Simulation summary

| Formula | Symmetry | System | Functional | Spin polarisation near the Fermi level [%] | Largest spin moment on one atom [μB] |
|---|---|---|---|---|---|
| VPt3Se6Te2 | P3m1 | +2% uniaxial strain along [11-20] | r2SCAN | 44.39 | 1.830 |
| Mn3Cr5Fe3Si5 | R3m | (0001) plane strained biaxially by -3% | r2SCAN+rVV10 | -34.40 | 1.711 |